DFT results

Formula  Space group  Method  Atomic volume [Å3/atom]
Mg1 Ni3 P4 Rh3  P-6m2  DFT (r2SCAN)  13